DFT results

| Compound | Space group | System | measured | Theory | Result |
|---|---|---|---|---|---|
| ScCoB2 | Cmcm | - | - | PBEsol | E_form -0.71 eV/atom |
| perovskite CaNbO3 | - | wavelength: 633, thickness: 10 | - | r²SCAN | CIELAB red–green component 53; colour coordinate b* 20; C* (CIE L*C*h) 57; solar-weighted absorptance of a planar surface 49 %; daylight transmittance at a film thickness of 10 nm 96 %; spectral bandwidth of optical hyperbolicity 0.00 eV |
| CaNiO2 | R-3m | - | - | r²SCAN | mean linear thermal expansion coefficient at 300 K within the full quasi-harmonic approximation (r2SCAN) 12.1 ×10⁻⁶ K⁻¹; degree of cancellation of the positive thermal expansivity contribution by negative-γ phonon modes at T = 300 K (r2SCAN meta-GGA) 0.00 % |
| lithium tungstate (Li2WO4) | C2 | - | Li2WO4 (rhombohedral, R-3): static permittivity 5.5 (ceramic, microwave frequency) | r2SCANh | static εr 12.8 |